DFT results

- Se5SnSr4 (R-3m): PBEsol (remark: without LO-TO splitting) highest phonon wavenumber at q = 0 (without LO–TO splitting) 193 cm-1
- FeSi-type RuSi (P213), -2% biaxial strain in the (111) plane: GAM (remark: without LO-TO splitting) highest phonon wavenumber at q = 0 (without LO–TO splitting) 501 cm-1